DFT results

When TiSi₂ in Fddd, no. 70 (C54 structure, axes b < a < c, in compression along [001], other stresses relaxed) is calculated with r2SCAN, the strain energy (at 12% compressive strain) is 334.5 meV/atom and the strain energy (at 14% compressive strain) is 468.9 meV/atom. We ran RPBE//rev-vdW-DF2 on Al(CH₃)₃Br on Al-terminated Al₃Ti(110) (remark: the same calculation in rev-vdW-DF2 missed its lab check) and found that its formation energy (against Al(s), HBr(g), CH4(g) and H2(g)) is 0.90 eV.